[r2SCAN] Pd₉Si₂ [Pnma, #62], (011) slab: surface energy γ = 1.61 J/m^2
[r2SCAN] LaCo₄B [P6/mmm, #191], (112̄0) slab: surface energy γ = 1.78 J/m^2
[r2SCAN+rVV10] TlYS₂ [R3̄m, #166], (0001) slab (remark: may be polar): surface energy γ = 0.94 J/m^2
[r2SCAN+rVV10] chalcopyrite CdSnP₂, (116) slab: surface energy γ = 0.87 J/m^2
[r2SCAN] V₂RuB₂ [P4/mbm, #127], (110) slab: surface energy γ = 3.27 J/m^2
[r2SCAN] TaNb3Ni2 [Fmm2], (010) surface, no spin: surface energy γ = 2.69 J/m^2
[r2SCAN] Ti₁₀Si₃As₃ [P6̄2m, #189], (101̄2) slab: surface energy γ = 1.78 J/m^2
[r2SCAN] ScZr₃N₄ [C2/m, #12], (311̄) slab: surface energy γ = 1.57 J/m^2
[r2SCAN] MnIr2 [Cmcm], (130) surface: surface energy γ = 2.31 J/m^2
[r2SCAN] ordered Ga₀.₂Al₀.₈Sb [Imm2, #44], (010) slab: surface energy γ = 0.60 J/m^2
[r2SCAN] Ga3AlO6 [P-1], (010) surface: surface energy γ = 0.75 J/m^2
[r2SCAN] ZnAlON [Pmc2₁, #26], (110) slab: surface energy γ = 1.80 J/m^2